We ran r²SCAN+rVV10 on LiPd(10-11) on AlN(11-20) (remark: this method failed a lab check: work of separation) and found that its interface separation energy is 1.77 J/m2.
When SrSe(100) on MgTe₂(100) is calculated with r²SCAN+rVV10, the interface separation energy is 0.331 J/m2, the shortest interatomic distance across the interface is 3.10 Å and the interface dipole is -0.626 eV.